First-principles data

When Fm-3m CaF2(111) on I4/mmm BaO2(001), fit 2 is calculated with r2SCAN+rVV10 with HSE06 band edges, the valence band lineup (CaF2 measured from BaO2) is -4.37 eV and the conduction band lineup (CaF2 measured from BaO2) is 1.27 eV.

When monoclinic C6 Ga6 Lu4 Mo3 Nb5 (Cm) is calculated with PBEsol, the shear modulus of elasticity is 93 GPa and the Young modulus is 231 GPa.

When the (11-20) surface of hexagonal Ta12Ni11B10 (tantalum nickel boride) (P-6m2) (spin polarization neglected) is calculated with r2SCAN, the work function Φ is 4.45 eV.

When the (110) surface of cubic MnFeCoRh intermetallic (F-43m) is calculated with r2SCAN, the surface energy is 2.34 J m-2.

We ran HSE06+SOC on the InP0.75As0.25/Ge heterojunction, strained to In0.315Ga0.685As (110) (remark: this method failed a lab check: barrier for electrons) and found that its conduction band lineup (Ge measured from InP0.75As0.25) is -0.165 eV.

We ran r2SCAN+rVV10 with HSE06 band edges on Ni (001)/Y2SiO5 (−111) and found that its electron injection barrier is 2.79 eV.

When tetragonal PtS (100) covered by hexagonal GaS (0001) is calculated with r2SCAN+rVV10, the separation work is 0.734 J m-2, the minimum distance across the interface d_min is 2.46 Å and the dipole-induced potential shift at the interface is -0.709 eV.

We ran r2SCAN+rVV10 on trirutile ZnSb2O6 (100) covered by rutile RuO2 (100) (remark: this method failed a lab check: work of separation) and found that its separation work is 3.21 J m-2.

We ran r2SCAN+rVV10 with HSE06 band edges on a bcc Mo (111)/rhombohedral ZnGeO3 (0001) Schottky contact (remark: this method failed a lab check: a barrier's change between two metals on one substrate) and found that its electron injection barrier is 0.586 eV and its hole injection barrier is 3.88 eV.

We ran r2SCAN+rVV10 on trigonal La2O3 (01-11) covered by hexagonal Sc5Si3 (0001), coincidence cell 2 (remark: this method failed a lab check: work of separation) and found that its separation work is 1.48 J m-2.

We ran r2SCAN+rVV10 on monoclinic BiO2 (111) covered by fcc Au (111), coincidence cell 2 (remark: this method failed a lab check: work of separation) and found that its separation work is 1.23 J m-2.

When Tl(0001) on N-ended TaN(10−12) (tungsten carbide structure) is calculated with r2SCAN+rVV10, the ideal work of separation (W_sep) is 0.950 J m-2, the adhesion energy Wad (capped at twice the metal's surface energy) is 0.938 J m-2, the contact angle (CA) is 0 deg and the separation between the metal and substrate slabs is 2.09 Å.